Calculated properties

gaseous MoO2(Me-amd)2⁺, doublet, cation of: bis(N,N'-dimethylacetamidinato)dioxomolybdenum | ωB97X-D3(BJ) | Hirshfeld partial charge on molybdenum: 0.92 e | Hirshfeld charge per O atom: -0.32 e | least positive Hirshfeld charge on one N,N'-dimethylacetamidinato ligand: 0.13 e | most positive Hirshfeld charge on one N,N'-dimethylacetamidinato ligand: 0.58 e | Hirshfeld spin population on the Mo atom: 0.00 | lowest integrated spin density on a single O atom (Hirshfeld partitioning): 0.00
a-In-Ga-O (cation ratio In:Ga = 3:1), O atom (neighbours In at 2.07 Å (which has 6 O), In at 2.15 Å (6 O), In at 2.26 Å (6 O)), pristine structure from quench run 2 | LAK ΔSCF on r2SCAN geometries (remark: not checked against measurements; a learned potential made the glass) | O 1s core-level binding energy shift relative to the O average in the defect-free film: -0.74 eV
SiH3OC(CH3)(CHC(CH3)(O)) adsorbed on Co(0001) | r2SCAN+rVV10//rev-vdW-DF2 (remark: the same calculation in rev-vdW-DF2 missed its lab check; a lower, chelated state may have been missed; some starts fell apart, so it may be short-lived) | adsorption energy (negative values indicate binding): -1.18 eV | reaction energy of formation from gaseous CH4, H2O, SiH4 and H2: 4.65 eV
wurtzite AlN with Sr on 12.5% of the cation sites and Ti on 12.5% of the cation sites, stress-free, one quasi-random Al36Sr6Ti6N48 cell | r2SCAN+rVV10 | mean basal-plane Born effective charge of Al (⊥ c): 2.65 e | mean BEC of Al along c: 2.76 e | mean basal-plane Born effective charge of Ti (⊥ c): 3.41 e | mean BEC of Ti along c: 3.64 e | mean basal-plane Born effective charge of Sr (⊥ c): 2.29 e | mean BEC of Sr along c: 2.33 e
HfO2(-111) (monoclinic, chlorinated surface, 9.2 Cl/nm²), reaction Hf* + 4 Cl* + NH3(g) → Hf vacancy + HfCl4(NH3)(g) at a top Hf atom (originally bonded to 4 O and 3 Cl), 1.31 nm^2 surface supercell | rev-vdW-DF2//r2SCAN+rVV10 (remark: not checked against measurements; includes the strain of a crowded layer; may include a rearrangement of the surface) | ΔE_rxn per atom removed (overall reaction): -0.15 eV
HfAl in Cmcm, randomly placed Hf vacancies, 6.2 per 100 lattice sites, or 12% of the Hf sites | DFT (PBEsol) | theoretical density: 8.36 g/cc | volume dilatation referred to a perfect lattice of as many sites (uncertain by no less than 0.5 percentage points): -1.6 %
bare Cu(111) surface, RuO4 adsorbed on a full inhibitor layer of ethanol (bound by EtOH → C2H5O* + ½ H2; 4.7 per nm²), supercell area 1.48 nm², p_gas = 10 Pa | transition-state theory on optB88-vdW//r2SCAN+rVV10 (remark: not checked against measurements; the inhibitors move aside, over an unknown barrier; with estimated vibrations) | log10 of the equilibrium fractional coverage of the molecular (non-dissociated) precursor state at 250 °C, ignoring its reactions: 0.0
amorphous multicomponent oxide with In, Ga and Zn cations in a mole ratio of 10:1:1, O atom (bonded to 4 In at 2.07 to 2.41 Å), pristine structure from quench run 3 | r2SCAN with semicore states (remark: such values missed their lab check; a learned potential made the glass) | ¹⁷O C_Q: 3.70 MHz
NiAl in Pm-3m, V on Ni's site at the antiphase boundary on (110), with a shift of 1/2[1-11], after sliding sideways from the ideal structure | r2SCAN meta-GGA | m_V at the fault-plane nearest site: 1.85 Bohr magnetons | μ(V) far from the fault: 2.01 Bohr magnetons
α-cristobalite SiO2(101) with 4.9 single silanols per nm², reaction Hf-O-H* + AlMe3 → Hf-O-AlMe2* + CH4 (next cycle's ligand exchange; following O-H* + HfCl4 → O-HfCl3* + HCl and then O-HfCl3* + H2O → O-HfCl2(OH)* + HCl and then O-HfCl2(OH)* + H2O → O-HfCl(OH)2* + HCl and then O-HfCl(OH)2* + H2O → O-Hf(OH)3* + HCl; the grafted Hf is bonded to one O and one OH of the surface), 1.63 nm² cell | HSE06-D3(BJ)//r2SCAN+rVV10 (remark: r2SCAN+rVV10 missed its lab check on barriers) | activation energy from the adsorbed state: 0.67 eV | apparent activation energy (TS relative to the separated reactants): -0.85 eV | reverse reaction barrier relative to the adsorbed product state: 1.46 eV | ΔE‡_overall, largest rise from any state to a subsequent one, desorption step included: 0.67 eV
CHClBr⁺ formation from gas-phase CHClBr2 (e⁻ + CHClBr2 → CHClBr⁺ + Br + 2e⁻) | CCSD(T)//ωB97X-D3(BJ) | thermodynamic threshold energy at 0 K: 10.67 eV
(334)[1-10] symmetric tilt GB in C11b-structure MoSi2 | LAK + Landauer transport (remark: the same calculation in r2SCAN missed its lab check on pure metals' clean boundaries; sensitive to the cell, as the crystal has few channels) | resistance-area product: 19.5 fΩ m² | 1 − T̄ (T̄ = mean electron transmission probability): 68.7 % | areal Landauer conductance: 0.03517 ×10¹⁵ S/m²
gaseous PtO2, name: platinum dioxide | binary-encounter-Bethe (BEB) theory on Hartree-Fock orbitals with an ωB97M-V threshold (remark: not checked against measurements; its ionization threshold is unsure; Hartree-Fock's electronic state may differ from DFT's) | maximum total electron-impact ionization cross section: 6.86 Å² | electron energy at the peak of the ionisation cross section: 96 eV
asymmetric Σ3 (552)/(112) grain boundary with a [1-10] tilt axis in bcc Nb | r2SCAN meta-GGA | shortest Nb-Nb contact: 2.45 Å
clean TiN(100) surface, reaction WCl5 → WCl4* + Cl*, simulation cell cross-section 1.16 nm² | r2SCAN+rVV10 (remark: not checked against measurements) | energy of the adsorbed products relative to the separated reactants: -5.90 eV
amorphous WO3 slab with a surface OH density of 4.1 per nm², modeling the native oxide on tungsten, reaction RuCpEt(CO)2 → Ru(C5H5)Et(CO)* + CO (RuCpEt(CO)2 = dicarbonyl(cyclopentadienyl)(ethyl)ruthenium), simulation cell cross-section 1.46 nm² | optB88-vdW//r2SCAN+rVV10 (remark: r2SCAN+rVV10 missed its lab check on barriers; may be too low, as electrons probably enter the slab's coarsely sampled conduction band; one patch of a glass that a learned potential made) | activation barrier from the adsorbed state: 1.91 eV | apparent barrier (transition state vs. separated reactants): 0.98 eV